Calculated properties

Within PET-OMat-S+D3(BJ) (machine-learned potential), Hf₂S₂SeTe (Pm) is found to have a frequency of the lowest Γ-point optical mode (negative values denote imaginary frequencies) of 60.18 cm^-1.
Within HSE06, the (100) facet of copper molybdate (Cmcm) (8.4-Å-thick slab) (remark: doubtful) is found to have a maximum atom-resolved spin moment of 0.803 μB.
The (010) surface of V3Cu (Cmmm) (3.9 Å film) was studied in HSE06 (remark: doubtful: it includes the strain energy of another functional's geometry), where its surface energy equals 2.29 J/m^2.
GePbSe₃Sn₂Te (Amm2) was studied in HISS, where its computed E_gap equals 0.82 eV.
Within mBEEF, Cl₁₂Sc₇ (R3̄) is found to have a DOS within ~0.4 eV of E_F of 0.719 states/eV per atom.
Ag₂S₆TeV₃ (P6̄2m) was studied in PBEsol, where its DOS within ~0.4 eV of E_F equals 0.434 states/eV per atom.
Within rev-vdW-DF2, an In-for-Al substitution (In_Al) in Al₃La₂Pt (R3̄m) (substituted fraction x = 1/12) is found to have a DOS within ~0.4 eV of E_F of 0.612 states/eV per atom.
Within LDA, Ru6CoCuAl8 (P4/mmm) (remark: doubtful) is found to have a DOS within ~0.4 eV of E_F of 0.608 states/eV per atom.
The (110) facet of Br₆Fr₂Nb (Fm3̄m) (11.4-Å-thick slab) was studied in HISS, where its computed E_gap equals 0.00 eV.
TiNb2Ge2 (P4/mbm) was studied in r2SCAN (remark: doubtful: two programs disagree under PBEsol), where its extinction coefficient k at 589 nm equals 2.974.
Within WC, MoSiGe (I4mm) is found to have a DOS within ~0.4 eV of E_F of 0.178 states/eV per atom.
Ga₆NTa₁₀ (P3̄1m) was studied in r2SCAN+SOC (remark: doubtful: the average over energy may be far from the value at the Fermi level itself, and can even change the other way), where its DOS within ~0.4 eV of E_F equals 0.364 states/eV per atom.
Within r2SCAN, AgBr₃ (R3̄m) is found to have a cell length a of 4.231 Å, a c lattice constant of 24.24 Å, a volumetric mass density of 4.607 g cm⁻³, an average nearest-neighbor distance of 2.640 Å and a minimum interatomic distance of 2.570 Å.
The (0001) facet of AgIn₂Ni₂ (P3̄m1) (10.4-Å-thick slab) was studied in r2SCAN, where its work function φ equals 4.29 eV.
Within HSE06, AlGe₂Nd (P3̄m1) is found to have a DOS within ~0.4 eV of E_F of 0.546 states/eV per atom, a spin polarization ratio near the Fermi energy of 81.29 % and a maximum atom-resolved spin moment of 3.671 μB.
The (10-10) surface of Mg4AuZn3 (R-3m) (4.0 Å film) was studied in PBEsol, where its work function φ equals 3.60 eV.
A two-dimensional (2D) nanosheet of Bi₄GeSnTe₈ (Cm) (2-layer) was studied in rev-vdW-DF2 (remark: doubtful), where its work function φ equals 5.34 eV.
Br₃Cs₄H (Cmmm) was studied in SevenNet-0 (machine-learned potential) (remark: doubtful: it relaxed to a cell whose proportions differ from the given one's by over 8%), where its Voigt–Reuss–Hill shear modulus equals 5.71 GPa, its modulus of elasticity (Hill average) equals 14.81 GPa and its isotropic Poisson ratio (VRH) equals 0.296.
AgAu3Al4S2Te6 (P1) was studied in HSE06, where its hole eff. mass (directional harmonic avg.) equals 0.373 m_0.
Se substituting for Te (site 1 of 3) in Sn5Te6 (C2/m) (1 in 18) was studied in rVV10, where its cell length a equals 7.675 Å, its cell length b equals 4.433 Å, its c lattice constant equals 21.80 Å, its average distance from the dopant site to its 6 nearest neighbors equals 3.156 Å and its ΔV_atom/V_atom equals -0.871 %.
A Ge-for-Ga substitution (Ge_Ga) (site 1 of 2) in Al₃Ga₄P₇ (Imm2) (substituted fraction x = 1/8) was studied in r2SCAN+D3(BJ)-ATM, where its energy of substitution equals 1.86 eV.
The (11-20) surface of Zr4RuAlC2 (P-6m2) (6.5 Å film) was studied in r2SCAN+SOC (remark: doubtful: it includes the strain energy of another functional's geometry), where its surface energy equals 1.95 J/m^2.
S substituting for O (site 1 of 4) in Ba2Ta5O9 (P4/mmm) (1 in 18) was studied in PBEsol, where its DOS within ~0.4 eV of E_F equals 0.212 states/eV per atom.
The (100) facet of C₂NTi₆ (P4₂/mnm) (7.4-Å-thick slab) was studied in HISS, where its computed E_gap equals 0.00 eV.
The (100) facet of MgRbSb (P4/nmm) (12.1-Å-thick slab) was studied in WC (remark: doubtful: it includes the strain energy of another functional's geometry), where its surface energy equals 0.47 J/m^2.
Within r2SCAN+rVV10, FeHZr (Pmma) (remark: doubtful: the cells may be in different spin or electronic states, so their differences needn't come from the stated change) is found to have a DOS within ~0.4 eV of E_F of 0.442 states/eV per atom.
Within PBEsol, Mg₂Se₄TeZn₃ (R3m) is found to have a V/N of 25.0 A^3/atom.
MgRh2In (Cmcm) was studied in SevenNet-0 (machine-learned potential), where its Debye temperature Θ_D from the average sound velocity equals 299.1 K.
Within mBEEF, Co₅Ti₆W (Immm) is found to have a DOS within ~0.4 eV of E_F of 0.543 states/eV per atom, a spin polarization ratio near the Fermi energy of 48.89 % and a maximum atom-resolved spin moment of 1.256 μB.
A neutral Pt vacancy (V_Pt) (8-fold site) in Ca₂Ga₄InPt₃ (P4̄m2) (supercell size: 30 atoms, reference: pure elements) was studied in SCAN+rVV10 (remark: doubtful: it includes the strain energy of another functional's geometry), where its formation energy E_f equals 1.86 eV.
NiPtRu₂ (R3m) was studied in PBEsol, where its frequency of the lowest Γ-point optical mode (negative values denote imaginary frequencies) equals 77.44 cm^-1.
PbPd₄Sn (Pmn2₁) was studied in mBEEF (remark: doubtful: it includes the strain energy of another functional's geometry), where its ΔE_f equals -0.44 eV per atom.